Computed values

Task: estimate the GFN1-xTB (tight binding) result for Mo2WSe6 (space group Cm) (remark: doubtful: it relaxed to a cell whose proportions differ from the given one's by over 8%; without LO-TO splitting).
Answer: ω_max(Γ) 301 cm-1

Q: What does r2SCAN give for LuCuSe2 (space group C2/m)?
A: The cell volume per atom is 22.3 Å3/atom.